Simulation summary

hybrid DFT (HSE06) gives rhombohedral CeSnO₄ in R3̄m ((2+2) SL) a density of 7.465 g/cm³, a mean distance to the nearest neighbour of 2.195 Å, a lattice constant a of 3.717 Å, a lattice constant c of 36.00 Å, a mean distance from Ce to its 8 nearest neighbours of 2.322 Å and a mean distance from Sn to its 8 nearest neighbours of 2.216 Å.
DFT (PBEsol) predicts that tetragonal AgAu in P4/mmm ((3+3) SL) has a volume of 16.9 Å³/atom.